crystal	symmetry	case	functional	remark	result
InGa2As2Sb	P3m1	-	GGA-PBEsol	-	incompressibility 59 GPa
PtSSe	-	sheet	LDA	-	calculated band-gap energy 1.5 eV
(001)-oriented rocksalt YSb surface	#225	film thickness 18.6 Å	r²SCAN	-	WF 4.2 eV
(010)-oriented Mg$_{2}$CdHg$_{2}$S$_{2}$Te$_{3}$ surface	#8	film thickness 8.7 Å	r²SCAN	doubtful: it includes the strain energy of another functional's geometry	surface formation energy 0.3 J/m²